DFT results

CrAl8 (I4/mmm, tetragonal) was studied in HSE06, where its density of states within about 0.2 eV of the Fermi level equals 0.394 states/eV per atom, its spin polarisation near the Fermi level equals 6.94 % and its largest spin moment on one atom equals 3.612 μB.
The point defect Cd_Al (site 2 of 2) in La9Al3N2 (P-3m1, trigonal) (1 out of 6) was studied in OFR2, where its density of states within about 0.4 eV of the Fermi level equals 0.920 states/eV per atom.